Computed values

At the HSE12 level, MgS2Zn [P3m1, No. 156] shows a theoretical minimum direct energy gap of 3.999 eV.